crystal	symmetry	case	method	result
B5P2AsSb2	Imm2	-	HISS	computed minimum direct band gap 1.435 eV; reciprocal of the direction-averaged inverse hole effective mass 0.237 mₑ
Hg2ZnSe3	P3m1	-	HSE06 hybrid DFT	computed minimum direct band gap 0.363 eV
Ba2CdSb2	Cmc21	(100) surface plane, 7.3 Å thick layer	HSE06 hybrid DFT	computed minimum direct band gap 0.957 eV
CaTiF6	-	film with its surfaces parallel to the (001) planes, ≈8-Å-thick layer	HSE12s	computed minimum direct band gap 7.622 eV